Calculated properties

GGA-PBEsol predicts that CuAu-ordered Al0.5Ga0.5As ((110) biaxial strain, ε = +3%) has a strain energy of 12.76 meV atom⁻¹ and a mean in-plane stress σ∥ (positive = tensile) of 2.968 GPa. PET-MAD-S 1.6 (machine-learned potential) predicts that cubic HfSiO4 (F-43m) (-2.25% biaxial strain in (001), no Poisson relaxation) has a strain energy of 17.07 meV atom⁻¹ and a mean in-plane stress σ∥ (positive = tensile) of -5.544 GPa. SevenNet-l3i5 (machine-learned potential) predicts that hexagonal Sr3CrN3 (P6_3/m) (uniaxial [0001] strain of +3%) has a strain energy of 0.858 meV atom⁻¹ and a uniaxial normal stress (compression negative) of 0.492 GPa. DFT-LDA gives InPO4 (Pnma) (+1.2% uniaxial strain along [010]) a strain energy of 0.734 meV atom⁻¹ and a uniaxial normal stress (compression negative) of 1.683 GPa. GGA-PBE predicts that orthorhombic In2Ga2SeTe3 (Fmm2) (+3.6% [010]/[100] shear strain) has a strain energy of 1.648 meV atom⁻¹ and a τ of 0.484 GPa. GGA-PBE predicts that Ba2ZrSnO6 (Fm-3m) (+0.75% uniaxial strain along [111]) has a strain energy of 0.532 meV atom⁻¹ and a uniaxial normal stress (compression negative) of 1.618 GPa. PET-OMat-S (machine-learned potential) predicts that orthorhombic YCrO3 (Pnma) (+3% biaxial strain in (001), no Poisson relaxation) (remark: not the ground state) has a strain energy of 24.70 meV atom⁻¹ and a mean in-plane stress σ∥ (positive = tensile) of 10.84 GPa. GGA-PBEsol gives orthorhombic LaNiZn2 (Cmmm) (uniaxial [010] strain of +2.4%) (remark: doubtful) a strain energy of 2.383 meV atom⁻¹.